* clean (10$\bar{1}$0) facet of wurtzite-phase ZnO, reaction TiCl3* → TiCl2* + Cl* (further dissociation; following TiCl4 → TiCl3* + Cl*; the grafted Ti is bonded to two O of the surface), 1.34 nm² simulation cell: rev-vdW-DF2//r2SCAN+rVV10 (remark: not checked against measurements) reaction energy -0.51 eV, reaction energy (to the product, at the best site found) -0.97 eV
* wurtzite gallium nitride [P6$_3$mc], O$_{N}$-Vac$_{Ga}$, overall spin moment 1 μB when the defect charge is -1, 0 μB when it is -2: r2SCAN (remark: such values missed their lab check) relaxation energy (charge -1, from the geometry of charge -2) 0.33 eV, Huang Rhys factor (charge -1, from the geometry of charge -2) 7.4, effective phonon energy (charge -1, along the -1/-2 configuration coordinate) 32 meV, relaxation energy (charge -2, from the geometry of charge -1) 0.51 eV, Huang Rhys factor (charge -2, from the geometry of charge -1) 11, effective phonon energy (charge -2, along the -1/-2 configuration coordinate) 39 meV
* cubic ordered Ga$_{0.875}$Al$_{0.125}$As [F$\bar{4}$3m], Sr$_{Ga}$, ordered alloy, 24g site, 4 As neighbours at a mean 2.46 Å: DD-RSH-CAM (remark: this charge state isn't settled) distance from the Sr atom to its nearest neighbour, As (charge +1) 2.83 Å, displacement of the Sr atom from the lattice site (charge +1) 1.07 Å
* Si-Si bond cleavage in Si(SiH$_3$)(OH)$_2$-SiH$_3$ (a cluster model of silicon) by OH⁻ in aqueous solution, 2 extra explicit H2O, [etchant] = 1 M, associative pathway: ωB97M-V/SMD//B3LYP-D4 (remark: this method missed its lab check) Gibbs energy of the product complex relative to the separated reactants (25 °C) -137.1 kJ/mol
* β-gallium oxide [C2/m], C$_{O}$-Ge$_{Ga}$, charge 0, spin 1/2, on the Ga site with 4 O at a mean 1.84 Å and the O site with 3 Ga at a mean 1.87 Å, about C1 symmetry, nucleus: Ge with 3 O at 1.79 to 1.81 Å and 1 C at 1.83 Å, part of the defect, 1.83 Å from the atom with the most spin: HSE06 (remark: the isotropic part lacks core polarization) principal ⁷³Ge hyperfine value (smallest in size) 26.9 MHz, principal ⁷³Ge hyperfine value (middle in size) 30.7 MHz, principal ⁷³Ge hyperfine value (largest in size) 31.2 MHz
* TaP [I41md], free-standing 1.14 nm thick (001) film, 8 atomic layers, unlike faces with the top one Ta-terminated, with 9 F atoms/nm² adsorbed in an ordered layer on the top face: RPBE on rescaled r2SCAN geometries density of states at the Fermi level (per atom of the conductor) 0.347 states/(eV atom)
* bond cleavage in CH$_3$CH$_2$OH* to yield CH$_3$CH$_2$O* and H* on Ru(0001) with an acetylacetonate adlayer of 2.5 ligands nm⁻², 1.59 nm² cell, acac: acetylacetonate: r2SCAN+rVV10//rev-vdW-DF2 (remark: the same calculation in rev-vdW-DF2 missed its lab check on clean surfaces' barriers; an adsorbed state may be short-lived; the barrier may be too high, as the path starts above the reactants' lowest state) reverse activation barrier from the separately adsorbed products 1.21 eV
* InGaZnO$_4$ with an amorphous structure, Ga atom (bonded to 4 O; 3.84 Å from the defect) at interstitial H (charge -1; as H on metal; nearest metals Zn at 1.6 Å, In at 1.9 Å, Zn at 2.5 Å, Ga at 3.5 Å and Ga at 3.5 Å): LAK on r2SCAN geometries (remark: such values missed their lab check; a learned potential made the glass; usually not the lowest form at this charge) quadrupole coupling C_Q of ⁷¹Ga -18.7 MHz
* pristine RuAl(110), ordered monolayer of the phosphonic acid C4H11O3P (R-PO(OH)2 → RPO3H* + ½ H2, R = butyl): r2SCAN+rVV10 on rev-vdW-DF2 geometries (remark: not checked against measurements; r2SCAN+rVV10's magnetism here may be an artefact; a small difference, which magnifies errors) reaction energy per added molecule (on going from 3.19 to 3.99 per nm², negative if favourable) -2.3 eV
* bare Ni(111), ordered monolayer of the thiol C12H23F3S (R-SH → RS* + ½ H2, R = 12,12,12-trifluorododecyl), 3.85 molecules per nm², 1 per cell: r2SCAN+rVV10 on rev-vdW-DF2 geometries (remark: not checked against measurements; uncertain by about 0.2 μB) change in the ferromagnetic slab's spin moment on coating -0.2 μB per molecule
* a Ge vacancy near the interface of SiO2 on Si0.75Ge0.25(110) strained to Si, 6.8 Å into the Si0.75Ge0.25 from interface 1, at a site bonded to 1 Ge + 3 Si: HSE06 (remark: one site in one model) net spin moment (charge state 0) 0.00 μB, shortest distance across the vacancy, Si-Si (charge state 0) 2.80 Å
* hydroxylated monoclinic HfO$_2$(001) slab carrying 7.6 bridging OH groups per square nanometer, band of the bend of OH bonded to two Hf (the highest in wavenumber of 4 such; 3 modes per cell) at the reacting site before the step O-H* + (O)2HfCl2* → (O)3HfCl* + HCl (earlier: HfCl4 binds at O-H and loses Cl as HCl, then the grafted group loses Cl as HCl to another O-H; one surface proton had also moved), slab model with a cell area of 1.1 nm²: rev-vdW-DF2 (remark: not checked against measurements) infrared intensity (per cell, field normal to the surface) 0.4 km/mol
* N-doped Si$_3$Ge (P-4m2, 1.56% of Ge sites substituted, 1.9×10²⁰ cm⁻³), ordered alloy host, neutral periodic dopants, undoped r2SCAN lattice kept, Wyckoff site symmetry m, no SOC: TASK on r2SCAN geometries (remark: not checked against measurements; another form is close in energy, and other methods may prefer it; other states lie between the host-like edges) calculated change in the band gap on doping (between the host-like band edges) -0.002 eV
* HfZrO4 [Pc], Sb on Hf's site, net spin 1 μB at charge 0 and 0 μB at charge -1: HSE06 + one-dimensional multiphonon theory (remark: one charge is never the lowest (negative U); the host also self-traps holes; other routes probably dominate; such values missed their lab check badly, and real capture can be far faster) direct multiphonon capture cross-section at 300 K (hole capture at charge -1) 2.8e-22 cm², direct multiphonon capture cross-section at 150 K (hole capture at charge -1) 6.3e-23 cm², direct multiphonon capture cross-section at 450 K (hole capture at charge -1) 2.1e-21 cm², direct multiphonon capture coefficient at 300 K (hole capture at charge -1) 2.1e-15 cm³/s, activation energy of the capture cross-section near 300 K (hole capture at charge -1) 0.10 eV
* adsorbate-free Ge(001)-(2×1) strained biaxially by −3.0% in the surface plane, neutral In atom on Ge's site, 1.20 nm² simulation cell: r2SCAN+rVV10 (remark: this method missed its lab check) segregation energy from the ninth atomic layer to the top atomic layer (negative if favourable) -1.10 eV, segregation energy from the ninth atomic layer to the second atomic layer (negative if favourable) -0.42 eV, segregation energy from the ninth atomic layer to the third atomic layer (between the dimer rows) (negative if favourable) -0.41 eV, segregation energy from the ninth atomic layer to the fourth atomic layer (between the dimer rows) (negative if favourable) -0.22 eV, segregation energy from the ninth atomic layer to the fourth atomic layer (under a dimer row) (negative if favourable) -0.04 eV, segregation energy from the ninth atomic layer to the sixth atomic layer (negative if favourable) -0.06 eV
* (Li, Hf)-codoped GaN in the rocksalt structure (4.17% and 8.33% of cation sites, respectively), fully relaxed, single Ga$_{42}$Hf$_4$Li$_2$N$_{48}$ SQS: HSE06 on r2SCAN+rVV10 geometries (remark: this method missed its lab check) calculated band gap (counting any defect levels) 2.3 eV